Calculated properties

r2SCAN meta-GGA gives LaScNi2Sn2 [P-3m1] a density of states within about 0.2 eV of the Fermi level of 0.428 states/eV per atom.